Simulation summary

α-cristobalite SiO2(101) surface with 4.9 single silanol groups per nm², band of the O-H stretch of weakly hydrogen-bonded OH bonded to Si (one mode per cell) at the reacting site before the step O-SiMe3* + GaMe3 → O-GaMe2* + SiMe4 (earlier: SiMe3(NMe2) binds at O-H and loses NMe2 as HNMe2), lateral cell size 1.6 nm² by rev-vdW-DF2 (remark: not checked against measurements) => IR band intensity per simulation cell (electric field along the surface normal) 1.2 km/mol
Si(110) covered with hydrogen except at the reacting site, band of the antisymmetric deformation of SiH3 bonded to Si (mixed with the antisymmetric deformation of SiH3 bonded to Ge; 2 modes per cell) at the reacting site after the step Si2H6(g) → SiH3* + SiH3* (at two bonded surface atoms (bare Si and bare Ge)), lateral cell size 1.3 nm² by DFT (PBEsol) (remark: not checked against measurements; the product may have lower forms; rough, from few k-points) => infrared intensity per cell, sum of the two in-plane polarizations 240 km/mol